Simulation summary

MgCdZn2Si2O8 (C2) / DFT-r2SCAN (remark: doubtful: it includes the strain energy of another functional's geometry) / energy of mixing ΔE_mix (reference states: CdZnSiO₄ and MgZnSiO₄, both in space group I212121): 14.44 meV atom⁻¹